alpha-aluminum oxide (space group R3̄c), platinum on the aluminum site, on 1 of 16 sublattice sites; GGA-PBEsol; net spin magnetization integrated over the cell 0.999 Bohr magnetons; highest spin magnetic moment among all atomic sites 0.580 Bohr magnetons
zincblende mercury selenide (space group F4̄3m), tantalum on the mercury site, on 1 of 16 sublattice sites; r²SCAN (remark: doubtful: the moment doesn't fit the electron count, so bands are partly filled on this k-mesh); net spin magnetization integrated over the cell 1.25 Bohr magnetons; highest spin magnetic moment among all atomic sites 0.537 Bohr magnetons
Ba1 Pt1 Sr1 (space group F4̄3m), copper on the platinum site, on 1 of 8 sublattice sites; r2SCANh (remark: doubtful); net spin magnetization integrated over the cell 3 Bohr magnetons
ordered Cd₀.₂Zn₀.₈O (space group Imm2), arsenic on the oxygen site (next to 2 Cd and 2 Zn), on 1 of 15 sublattice sites; MGGAC; net spin magnetization integrated over the cell 1 Bohr magnetons; highest spin magnetic moment among all atomic sites 0.324 Bohr magnetons
Mn1 S4 Sc2 (space group Fd3̄m), neutral sulfur vacancy, 28-atom supercell; r²SCAN (remark: not the ground state; doubtful: the moment doesn't fit the electron count, so bands are partly filled on this k-mesh); net spin magnetization integrated over the cell 18.36 Bohr magnetons; highest spin magnetic moment among all atomic sites 4.340 Bohr magnetons
In1 O6 Y3 (space group R3̄), zinc on the indium site (site 2 of 2), on 1 of 4 sublattice sites; r²SCAN; net spin magnetization integrated over the cell 1 Bohr magnetons; highest spin magnetic moment among all atomic sites 0.123 Bohr magnetons
indium vanadate-V, rhenium on the indium site, on 1 of 4 sublattice sites; MGGAC; net spin magnetization integrated over the cell 3.991 Bohr magnetons; highest spin magnetic moment among all atomic sites 1.844 Bohr magnetons
CsH₆AsC₂Se₂ (space group C2/c), neutral arsenic vacancy, 48-atom supercell; DFT-LDA; net spin magnetization integrated over the cell 1 Bohr magnetons; highest spin magnetic moment among all atomic sites 0.264 Bohr magnetons
Ge2 N8 Si1 Zr3 (space group Imm2), neutral nitrogen vacancy (next to 1 Ge and 3 Zr), 28-atom supercell; optB86b-vdW (remark: doubtful: the moment doesn't fit the electron count, so bands are partly filled on this k-mesh); net spin magnetization integrated over the cell 0.582 Bohr magnetons; highest spin magnetic moment among all atomic sites 0.090 Bohr magnetons
Bi1 Ga2 O8 Sb1 (space group Cmmm), neutral gallium vacancy, 48-atom supercell; r²SCAN; net spin magnetization integrated over the cell 3 Bohr magnetons; highest spin magnetic moment among all atomic sites 0.762 Bohr magnetons
Cl3 I1 N1 V1, sulfur on the chlorine site (site 3 of 3) in a sheet, S doping level: 5.56%; DFT-LDA; net spin magnetization integrated over the cell 1.001 Bohr magnetons; highest spin magnetic moment among all atomic sites 0.285 Bohr magnetons
Pb1 Te2 Zn1, neutral zinc vacancy in a sheet, 36-atom supercell; GGA-PBEsol (remark: doubtful); net spin magnetization integrated over the cell 0.318 Bohr magnetons; highest spin magnetic moment among all atomic sites 0.021 Bohr magnetons
Rb2KVOF5 (space group I4mm), Na substituting for Rb, 1 in 6; BLYP; net spin magnetization integrated over the cell 3 Bohr magnetons; highest spin magnetic moment among all atomic sites 0.973 Bohr magnetons
Al1 Ga2 N3 (space group P4̄m2), neutral gallium vacancy (site 3 of 3), 48-atom supercell; WC; net spin magnetization integrated over the cell 3 Bohr magnetons; highest spin magnetic moment among all atomic sites 0.240 Bohr magnetons
cesium fluorosilicate (space group Fm3̄m), antimony on the silicon site, on 1 of 4 sublattice sites; r²SCAN; net spin magnetization integrated over the cell 1 Bohr magnetons; highest spin magnetic moment among all atomic sites 0.166 Bohr magnetons
In2SSe2 (space group I41md), Ti substituting for In, 1 in 12; optPBE-vdW; net spin magnetization integrated over the cell 0.999 Bohr magnetons; highest spin magnetic moment among all atomic sites 0.735 Bohr magnetons
ScAg2CoF7 (space group Imma), Ca substituting for Sc, 1 in 4; r²SCAN (remark: not the ground state); net spin magnetization integrated over the cell 13 Bohr magnetons; highest spin magnetic moment among all atomic sites 2.847 Bohr magnetons
nickel(II) fluoride (space group Cmmm), iron on the nickel site, on 1 of 8 sublattice sites; r²SCAN; net spin magnetization integrated over the cell 2.003 Bohr magnetons; highest spin magnetic moment among all atomic sites 3.695 Bohr magnetons
Cd1 Rb1 Tb1 Te3 (space group Cmcm), neutral tellurium vacancy (4-fold site), 36-atom supercell; GGA-PBEsol (remark: not the ground state); net spin magnetization integrated over the cell 36 Bohr magnetons; highest spin magnetic moment among all atomic sites 5.845 Bohr magnetons
Cl6 Ir1 K1 Ni1 (space group P312), neutral copper interstitial, 27-atom supercell; DFT-LDA; net spin magnetization integrated over the cell 5 Bohr magnetons; highest spin magnetic moment among all atomic sites 1.245 Bohr magnetons
CoNi2Cu2Al5 (space group P4mm), Zn substituting for Al (next to 6 Al, 4 Co and 4 Cu), 1 in 20; GGA-PBEsol (remark: doubtful); net spin magnetization integrated over the cell 1.517 Bohr magnetons
ilmenite-type zinc metasilicate, gold on the zinc site, on 1 of 8 sublattice sites; mBEEF; net spin magnetization integrated over the cell 1 Bohr magnetons; highest spin magnetic moment among all atomic sites 0.523 Bohr magnetons
indium monoxide (space group I4/mmm), lead on the indium site, Pb doping level: 5.56%; HSE (remark: doubtful: a missing or small moment may come from starting with too little spin, or none); net spin magnetization integrated over the cell 0.000 Bohr magnetons; highest spin magnetic moment among all atomic sites 0.000 Bohr magnetons
2H-YCuO₂, tantalum on the yttrium site, Ta doping level: 12.5%; AM05 (remark: doubtful); net spin magnetization integrated over the cell 0.192 Bohr magnetons; highest spin magnetic moment among all atomic sites 0.252 Bohr magnetons